Q: What does r2SCAN give for MoSe3 in P6322?
A: The density is 5.915 g/cm^3, the average nearest-neighbor distance is 2.480 angstrom, the a is 6.296 angstrom and the c lattice constant is 5.444 angstrom.

Q: What does r2SCAN give for PtCo4Ti3 in No. 166?
A: The E_f is -0.36 eV per atom.